First-principles data

Ti3TaC2 (space group R-3m, no. 166) by r2SCAN+rVV10 -> crystal elongation from the Wulff construction 1, degree of flatness of the equilibrium particle shape 1.238, area-averaged γ of the equilibrium crystal shape (ECS) 2.43 J/m², ΔE_f (5 nm particle) -0.428 eV atom⁻¹
Cu3Ag (space group P4/nmm, no. 129) by r2SCAN -> formation energy 0.1 eV atom⁻¹
Cu2AlBS4 (space group I-4) by HSE06 -> calculated band gap 3.0 eV
LiTiO(AsO4) (space group Pnma, no. 62), (001) slab by r2SCAN+rVV10 (remark: about 0.3 eV more on a face of like energy) -> semilocal electron affinity χ = E_vac − E_C 3.25 eV, IE (semilocal DFT) 7.07 eV
YUPd6 (space group P4/mmm) by r2SCAN (remark: the magnetic order is undecided) -> net magnetic moment μ 0.3 μB/atom
CuZn3InS5(01-1) (space group P1, no. 1) by r2SCAN+rVV10 -> surface energy σ 0.6 J/m²
Zr4N (space group Cmce, no. 64) by r2SCAN -> V/N 20 Å³/atom
Ca3Ga4O9 (space group Cmm2) by HSE06 -> minimum vertical separation between the two lowest conduction bands near the CBM (HSE06, up to 5 eV) 1.53 eV
Ge3As2Te6 (space group R-3m) by rev-vdW-DF2 -> formation energy -0.1 eV atom⁻¹
KAg2In3(310) (space group Cmcm, no. 63) by r2SCAN -> surface energy σ 0.5 J/m²
Ca16FeSi7O32 (space group P1, no. 1) by r2SCAN -> formation energy -3.2 eV atom⁻¹
RuAsTe (space group P2_1/c, no. 14) by r2SCAN -> electronic dielectric permittivity ε_el (r2SCAN meta-GGA) 18.05